First-principles data

According to rVV10, Cl substituting for S (site 5 of 7) in W2Mo2S7Te [P3m1] (1 in 21) has a computed gap between filled and empty levels of 0.000 eV.
According to HSE06, V substituting for Zr (4-fold site) in Zr3GeO8 [I-42m] (16.7% V) has a computed gap between filled and empty levels of 2.977 eV, a net spin moment of the cell of 1 μB and a largest spin moment on one atom of 0.976 μB.
At the HSE06@PBE level, a F_O center (next to 5 Li and 1 Mo) in Li6GeMoO8 [No. 3] (6.25% F) shows a computed gap between filled and empty levels of 2.219 eV, a net spin moment of the cell of 1 μB and a largest spin moment on one atom of 0.738 μB.
According to GGA-PBE, Ti substituting for In (4-fold site) in In2CS [P3m1] (under +1% of biaxial strain in the (0001) plane (on the ordered crystal's own axes), 1 in 18) has a computed gap between filled and empty levels of 0.000 eV.
According to GGA-PBEsol, S substituting for N in wurtzite InN [P63mc] (12.5% S) has a computed gap between filled and empty levels of 0.000 eV.
According to r²SCAN, a Ru_V center in Mn2V2O7 [No. 12] (1 in 6) has a computed gap between filled and empty levels of 0.000 eV.
According to r²SCAN, N substituting for O in a sheet of Tl2O (25% N) has a computed gap between filled and empty levels of 0.048 eV.
According to LDA, Ga2NAs [No. 156] has a computed gap between filled and empty levels of 0.000 eV.
At the PBE0@PBE level, a neutral N interstitial in beta-Si3N4 [P63/m] (28-atom cell) shows a computed gap between filled and empty levels of 2.977 eV, a net spin moment of the cell of 1 μB and a largest spin moment on one atom of 0.162 μB.
At the PBE+D3(BJ) level, a neutral Ga_Sb center (next to 3 Al and 1 Ga) in GaAl5As4Sb2 [No. 1] (24-atom cell) shows a computed gap between filled and empty levels of 0.000 eV.
According to HSE06, a neutral Va_O center (site 3 of 8) in VS2O8 [No. 146] (33-atom cell) has a computed gap between filled and empty levels of 2.500 eV, a net spin moment of the cell of 3 μB and a largest spin moment on one atom of 0.794 μB.
According to PBE+D3, 2H-CuInO2 [P63/mmc] has a computed gap between filled and empty levels of 0.101 eV.
According to GGA-PBE, In2GaN3 [No. 186] has a computed gap between filled and empty levels of 0.102 eV.
At the r²SCANh level, a neutral H interstitial in CaPbMo2O8 [I-4] (24-atom cell) shows a computed gap between filled and empty levels of 1.792 eV, a net spin moment of the cell of 1 μB and a largest spin moment on one atom of 0.427 μB.
According to HSE03, a neutral Cd_Al center in ordered Zn0.5Cd0.5Al2O4 [No. 216] (28-atom cell) has a computed gap between filled and empty levels of 0.163 eV and a largest spin moment on one atom of 0.157 μB.
According to r²SCAN, a neutral Va_Te center (site 4 of 4) in ordered MoS0.5Se0.5Te [No. 156] (36-atom cell) has a computed gap between filled and empty levels of 0.025 eV.
At the GGA-PBEsol level, a neutral Va_Te center in ordered HgSe0.5Te0.5 [No. 160] (28-atom cell) shows a computed gap between filled and empty levels of 0.098 eV and a computed widest gap near the Fermi level of 0.252 eV.
At the GGA-PBE level, a P_O center (next to 3 Cd and 1 Zn) in CdZn2O3 [No. 186] (1 in 18) shows a computed gap between filled and empty levels of 0.000 eV.
According to PBE+D3(BJ), HfSSe [No. 156] has a computed gap between filled and empty levels of 0.187 eV.
At the GGA-PBEsol level, a neutral Va_Ge center (site 3 of 3) in SnGe5Se6 [No. 6] (24-atom cell) shows a computed gap between filled and empty levels of 0.000 eV.
At the r²SCAN level, a Br_Te center (site 2 of 2) in TeSe [No. 5] (8.33% Br) shows a computed gap between filled and empty levels of 0.000 eV.
According to GGA-PBEsol, a Ge_Sn center in chalcopyrite CdSnAs2 [No. 122] (1 in 8) has a computed gap between filled and empty levels of 0.000 eV.
At the GGA-PBE level, a Cd_In center in chalcopyrite AgInSe2 [No. 122] (1 in 8) shows a computed gap between filled and empty levels of 0.000 eV.
At the PBE0+D3(BJ)-ATM level, Li7BiO6 [R3] shows a computed gap between filled and empty levels of 4.445 eV.
According to HSE06, a Cl_O center (site 2 of 4) in ordered Si0.25Ge0.75O2 [No. 5] (12.5% Cl) has a computed gap between filled and empty levels of 1.859 eV, a net spin moment of the cell of 1 μB and a largest spin moment on one atom of 0.361 μB.
According to r²SCAN, a Ge_As center (site 3 of 3) in In6NP2As3 [No. 156] (11.1% Ge) has a computed gap between filled and empty levels of 0.000 eV.
At the r²SCAN level, vanadium at the tin position (next to 6 Se) in a sheet of ordered SnSe1.5S0.5 (1 in 12) shows a computed gap between filled and empty levels of 0.000 eV.
According to PW91, a Br_Te center in InTe [No. 140] (under +1% of biaxial strain in the (001) plane, 1 in 16) has a computed gap between filled and empty levels of 0.000 eV.
According to HSEsol, In3Ga2As3Sb2 [Cm] has a computed gap between filled and empty levels of 0.030 eV.
At the GGA-PBEsol level, an Al_Sn center in ordered Sn0.125Si0.875 [No. 146] (25% Al) shows a computed gap between filled and empty levels of 0.000 eV.
At the GGA-PBEsol level, a neutral In vacancy (next to 2 P and 2 Sb) in In3PSb2 [Cm] (30-atom cell) shows a computed gap between filled and empty levels of 0.000 eV.
According to vdW-DF, a P_Te center in Cd3S2Te [No. 156] (under -3% of biaxial strain in the (0001) plane (on the ordered crystal's own axes), 1 in 4) (remark: doubtful: the moment doesn't fit the electron count, so bands are partly filled on this k-mesh) has a computed gap between filled and empty levels of 0.000 eV.